DFT (r2SCAN) predicts that CdZn4S2Te3 [R3m] (-1.6% biaxial strain in the (10-10) plane) has a strain energy per atom of 4.174 meV per atom and a mean biaxial stress (tension positive) of -1.621 GPa.